Computed values

| Compound | Space group | Functional | Remark | Energy of mixing ΔE_mix (reference states: In₂STe₂ and In₂SSe₂, both in space group Imm2) [meV per atom] |
|---|---|---|---|---|
| In2STeSe | Cc | MS2 | doubtful: it includes the strain energy of another functional's geometry | 3.368 |